DFT results

## CdHg3SSe2Te in Cm
PET-OMat-S (machine-learned potential) results
shear sound speed (polycrystalline): 1.409 km/s
Debye temperature from elastic constants: 150.1 K

## Ag2Na2S4Th in C2/m, no. 12
GGA-PBEsol results
shear sound speed (polycrystalline): 1.796 km/s
Debye temperature from elastic constants: 212.8 K

## Cs2F6GaRb in C2/m, no. 12
PET-MAD-S 1.6+D3(BJ) (machine-learned potential) results
shear sound speed (polycrystalline): 1.929 km/s
Debye temperature from elastic constants: 241.3 K

## Na2CdZn3AlGaTe8 in P1
GGA-PBEsol results
shear sound speed (polycrystalline): 1.519 km/s
Debye temperature from elastic constants: 161.0 K

## AgCuHgSe2SnTe2 in C2, no. 5
PET-OMat-S (machine-learned potential) results
shear sound speed (polycrystalline): 1.541 km/s
Debye temperature from elastic constants: 165.8 K

## AgF2H in P63/mmc, no. 194
GGA-PBEsol results
remark: doubtful: two programs disagree under PBEsol
shear sound speed (polycrystalline): 0.761 km/s
Debye temperature from elastic constants: 107.9 K

## Ba6MgO8Zn in R32, no. 155
MACE-MPA-0 (machine-learned potential) results
shear sound speed (polycrystalline): 2.386 km/s
Debye temperature from elastic constants: 294.5 K

## In3P3S3Tl2 in Pm, no. 6
PET-OMat-S (machine-learned potential) results
shear sound speed (polycrystalline): 1.786 km/s
Debye temperature from elastic constants: 193.9 K

## AgSe3SrY in Cmcm, no. 63
GGA-PBEsol results
shear sound speed (polycrystalline): 1.647 km/s
Debye temperature from elastic constants: 189.7 K

## CrCo5 in P-62m
GGA-PBEsol results
remark: doubtful
shear sound speed (polycrystalline): 3.881 km/s
Debye temperature from elastic constants: 591.5 K

## Ca2O5W in C2/c, no. 15
r2SCAN meta-GGA results
shear sound speed (polycrystalline): 3.397 km/s
Debye temperature from elastic constants: 476.6 K

## As2Ga4InP3 in I-4m2, no. 119
GGA-PBEsol results
shear sound speed (polycrystalline): 2.998 km/s
Debye temperature from elastic constants: 353.6 K

## PS2Se2Tl in C2, no. 5
GGA-PBEsol results
shear sound speed (polycrystalline): 1.439 km/s
Debye temperature from elastic constants: 160.8 K

## K2CaI3Br in Cm
SevenNet-l3i5+D3(BJ) (machine-learned potential) results
shear sound speed (polycrystalline): 1.458 km/s
Debye temperature from elastic constants: 144.4 K

## Au5Ba2S6Y in C2/m, no. 12
GGA-PBEsol results
shear sound speed (polycrystalline): 1.489 km/s
Debye temperature from elastic constants: 177.5 K

## La4S2SeSn in I-4m2, no. 119
PET-OMat-S (machine-learned potential) results
shear sound speed (polycrystalline): 2.347 km/s
Debye temperature from elastic constants: 254.0 K

## MoWAu10 in C2/m
MACE-MPA-0 (machine-learned potential) results
shear sound speed (polycrystalline): 1.367 km/s
Debye temperature from elastic constants: 176.8 K

## Al6C6Ca2Mg in P-31m, no. 162
GGA-PBEsol results
shear sound speed (polycrystalline): 5.955 km/s
Debye temperature from elastic constants: 843.0 K

## KNa2TlBr3Cl in Pm
GGA-PBEsol results
shear sound speed (polycrystalline): 1.547 km/s
Debye temperature from elastic constants: 166.5 K

## NiV2 in Fmmm, no. 69
GGA-PBEsol results
shear sound speed (polycrystalline): 3.164 km/s
Debye temperature from elastic constants: 463.3 K

## Al2NbO8Ta in Imm2, no. 44
PBEsol0+SOC results
shear sound speed (polycrystalline): 4.554 km/s
Debye temperature from elastic constants: 699.0 K

## Al2Ga2In3P7 in R3m, no. 160
GGA-PBEsol results
shear sound speed (polycrystalline): 3.167 km/s
Debye temperature from elastic constants: 372.5 K

## Ca4GeSi3Zn4 in Imm2, no. 44
PET-OMat-S (machine-learned potential) results
shear sound speed (polycrystalline): 3.033 km/s
Debye temperature from elastic constants: 359.1 K

## As4CdMgSi2 in I-4, no. 82
PET-OMAD-S (machine-learned potential) results
shear sound speed (polycrystalline): 2.469 km/s
Debye temperature from elastic constants: 287.0 K